crystal, symmetry, system, method, valence band maximum below the vacuum level [eV]
MgTiN2, R-3m, (0001) surface, r²SCAN, 2.38
orthorhombic MgCuAs (magnesium copper arsenide), "Pnma, #62", (410) face, r²SCAN+rVV10, 4.49
tetragonal LaCuOS (102) surface, "P4/nmm, #129", -, r²SCAN, 3.61
monoclinic NaYMgWO6 (010) surface, "Pc, #7", -, r²SCAN, 6.64